Computed values

MoZn3 (space group Pm-3m); WC; density of states within about 0.2 eV of the Fermi level: 0.259 states/eV per atom; mean Fermi velocity: 5.025 10⁵ m/s